Task: estimate the r2SCAN on HSE06 geometries result for substitutional Mg on the Al site neighboring a vacancy on the O sublattice in α-aluminum oxide (charge 0, spin 1/2, about C1 symmetry, nucleus: Al with 5 O at 1.84 to 1.96 Å, with the most spin) (remark: the isotropic part lacks core polarization).
Answer: a_iso(²⁷Al) 203 MHz and axial hyperfine coupling constant b of ²⁷Al with A∥ = a + 2b 16.3 MHz